When MoSi2 [I4/mmm] is calculated with r²SCAN, the mean net Bader charge per Mo atom is 0.13 e and the mean net Bader charge per Si atom is -0.07 e.